According to PBEsol, ordered ZnS0.8Te0.2 in No. 156 (remark: without LO-TO splitting) has a highest Γ-point phonon frequency of 338 cm-1. According to r2SCAN, RhAgGeS4 in No. 74 has a harmonic mean of the directional hole effective masses of 0.632 m_e.